Computed values

Within transition-state theory on HSE06-D3(BJ)//r2SCAN+rVV10, H2 adsorbed on a full inhibitor layer of acetylacetone (enol) (bound by Hacac + OH* → C5H7O2* + H2O; 3.3 per nm²) on amorphous HfO2 with 6.7 OH per nm² (1.19 nm² cell, gas at 10 Pa) (remark: r2SCAN+rVV10 missed its lab check on layers' densities and losses; one patch of a glass that a learned potential made) is found to have a log10(θ) at adsorption-desorption equilibrium for the intact molecule, 250 °C, reactions ignored of -8.0.

A Si atom (bonded to 2 Ge at 2.40 Å and 1 Si at 2.40 Å; 0.0 Å from the defect's centre; 0.3 Å into the Si0.75Ge0.25 from the Si0.75Ge0.25/SiO2 interface at the channel's lower face) at a Si dangling bond (backed by two Ge and one Si) (charge -1; 0.3 Å into the Si0.75Ge0.25 from the Si0.75Ge0.25/SiO2 interface at the channel's lower face) in a stack of HfO2/SiO2 on Si0.75Ge0.25(001) pseudomorphically strained to Si was studied in r2SCAN ΔSCF on HSE06 geometries (remark: atoms' shifts narrowly missed their lab check; one small model of the interface; the alloy is an ordered stand-in; the frozen core made Si's shifts 12% too large in test molecules), where its Si 2p core-level shift (CLS) referenced to the same atom in the defect-free cell equals -1.35 eV.

Within ωB97M-V//ωB97X-D3(BJ), the gas-phase dissociative ionization e⁻ + Ir(iPr-amd)(CO)2 → Ir(CO)2⁺ + iPr-amd + 2 e⁻ (iPr-amd: N,N'-diisopropylacetamidinato) (remark: not checked against measurements; a ground state's spin is unsure) is found to have a 0 K thermochemical limit for the reaction of 12.84 eV.

Within r2SCAN+rVV10, polar orthorhombic (Pca21) HfO2 with Mg on 3.12% of the cation sites and compensating vacancies on 1.56% of the O sites (clamped to the polar phase's (111) plane at +3% biaxial strain, in its own lowest orientation, one quasi-random Hf31MgO63 cell) (remark: not checked against measurements) is found to have a shortest edge length of the pseudo-cubic unit cell of 5.082 angstrom, an intermediate pseudocubic lattice parameter of 5.097 angstrom and a largest of the three pseudocubic cell lengths of 5.298 angstrom.

wurtzite AlN with In on 16.7% of the cation sites ((0001) film at +3% biaxial strain, one quasi-random Al40In8N48 cell, single domain) was studied in r2SCAN+rVV10, where its clamped-ion piezoelectric stress constant e33 equals -0.37 C/m², its internal-strain part of the piezoelectric stress constant e33 equals 2.31 C/m² and its clamped-ion elastic constant C33 equals 397 GPa.

SrMgPt (Pnma) (r2SCAN structure, axes b < a < c) was studied in DFT (PBEsol), where its specific Sharvin conductance, (001) plane equals 0.295 ×10¹⁵ S/m², its specific Sharvin conductance, (100) plane equals 0.285 ×10¹⁵ S/m², its specific Sharvin conductance, (010) plane equals 0.341 ×10¹⁵ S/m², its specific Sharvin conductance, (110) plane equals 0.354 ×10¹⁵ S/m², its specific Sharvin conductance, (101) plane equals 0.286 ×10¹⁵ S/m² and its specific Sharvin conductance, (011) plane equals 0.343 ×10¹⁵ S/m².

Within HSE06 on r2SCAN+rVV10 geometries, α-PbO2-type GeO2 (stress-free, space group Pbcn) (remark: not checked against measurements; the α-PbO2-type cell's phonons weren't tested) is found to have a theoretical band gap of 4.03 eV.

An interstitial Co atom in disilicon dinitride oxide (Si2ON2) (Cmc21) (Δμi = 0 for all elements, relative to the elemental phases) was studied in HSE06 hybrid DFT (remark: a lower state may be missing; a hybrid suits this metal reservoir poorly; not checked against measurements), where its defect formation energy of the -3 charge state for EF at the valence band edge equals 20.30 eV.

The reaction O-H* + AlMe2(OiPr) → O-AlMe(OiPr)* + CH4 (AlMe2(OiPr) = isopropoxodimethylaluminium) at a full inhibitor layer of acetic acid (bound by AcOH + OH* → C2H3O2* + H2O; 5.4 per nm²), less one molecule per cell, on a-Al2O3 (7.2 OH/nm²) (simulation cell cross-section 1.11 nm²) was studied in r2SCAN+rVV10 (remark: one patch of a glass that a learned potential made; the reference layer relaxed to a lower form; the slab has a lower form), where its net Bader charge of the reacting H atom at the TS equals 0.49 e, its net Bader charge of the reacting Al atom at the TS equals 2.48 e and its net Bader charge of the reacting C atom at the TS equals -0.74 e.

Hf0.5Zr0.5O2 with the monoclinic P21/c structure, Er acceptors on 6.25% of the cation sublattice, O-site vacancies (1.56%) providing charge compensation (epitaxially strained to the (001) plane of the polar phase at -2% biaxial strain, in its own lowest-energy orientation, single Hf15Zr15Er2O63 SQS) was studied in r2SCAN+rVV10, where its average Z*_Born(Er) equals 3.88 e, its average Z*_Born(Hf) equals 5.15 e, its average Z*_Born(Zr) equals 5.24 e and its average Z*_Born(O) equals -2.60 e.

Within r2SCAN+rVV10, the etch reaction AlF3(s) + CH3SH(g) → AlF2(SCH3)(g) + HF(g) of AlF3 (bulk) (R-3c) is found to have an overall reaction energy per removed atom of 4.15 eV.

An In atom (bonded to 6 O at 2.10 to 2.27 Å) in InGaZnO4 quenched into the amorphous state at 270 K ps⁻¹ (defect-free, melt-quenched sample 2) was studied in r2SCAN meta-GGA (remark: such values missed their lab check, which had only other elements; a learned potential made the glass), where its QCC C_Q for In-115 equals -192 MHz and its quadrupole asymmetry parameter η equals 0.09.